Calculated properties

compound  functional  distance to the nearest Mo atom (at the easiest hop's saddle) [Å]  height above the clean surface's outermost atom (at the easiest hop's saddle) [Å]  Bader charge (at the easiest hop's saddle) [e]  magnitude of its Hirshfeld spin moment (at the easiest hop's saddle) [μB]
single phosphorus atom on the (100) face of molybdenum  GGA-PBEsol  2.32  0.82  -0.79  0.00